Computed values

When the (110) surface plane of tetragonal Ta₄Mn (I4/m) (thickness t = 15.3 Å) is calculated with r²SCAN+rVV10, the work function is 4.24 eV. When the (110) surface plane of Heusler NbNi₂Sn (thickness t = 8.7 Å) is calculated with LDA, the work function is 4.73 eV. We ran PBEsol on the (100) surface plane of tetragonal BeZnGe₂As₄ (I4̄2m) (thickness t = 5.5 Å) (remark: doubtful) and found that its work function is 4.65 eV. We ran PBEsol on the (001) surface plane of monoclinic TiVSi₄ (C2/m) (thickness t = 21.2 Å) and found that its work function is 4.33 eV. When the (110) surface plane of cubic Mn₂IrAl (F4̄3m) (thickness t = 6.2 Å) is calculated with r2SCAN, the work function is 4.56 eV. We ran HSE06 on the (101̄0) surface plane of Ta₂AlC MAX phase (P6₃/mmc) (thickness t = 10.6 Å) and found that its work function is 4.21 eV. When the (110) surface of Zr2Co3Si4 (Cmce) (7.2 Å film) is calculated with r2SCAN, the work function is 4.39 eV. When the (001) surface plane of orthorhombic VB (Pnma) (thickness t = 8.5 Å) is calculated with LDA, the work function is 4.58 eV. We ran vdW-DF2 on the (100) surface plane of orthorhombic ZrIrSi (Pnma) (thickness t = 13.0 Å) and found that its work function is 4.64 eV. We ran HSE06 on the (101) surface plane of tetragonal LaCu₂P₂ (I4/mmm) (thickness t = 11.0 Å) and found that its work function is 4.94 eV. We ran PBEsol on the (010) surface plane of orthorhombic In₂BiTe (Cmcm) (thickness t = 8.9 Å) and found that its work function is 4.68 eV. We ran HSE03 on the (11-20) surface of Hf3RhS6 (R-3) (9.1 Å film) and found that its work function is 4.97 eV. We ran r2SCAN on the (112̄0) surface plane of rhombohedral Co₃Ni (R3̄m) (thickness t = 6.1 Å) and found that its work function is 4.49 eV. We ran v2-sregTM on the (010) surface plane of orthorhombic MgInBi (Pnma) (thickness t = 10.0 Å) and found that its work function is 3.84 eV. When the (112̄0) surface plane of rhombohedral SrLaTeSe (R3m) (thickness t = 11.0 Å) is calculated with r²SCAN+rVV10, the work function is 2.33 eV. When the (110) surface plane of tetragonal Co₄ZnGa₃ (P4/mmm) (thickness t = 6.0 Å) is calculated with HSE06 (remark: doubtful), the work function is 4.25 eV.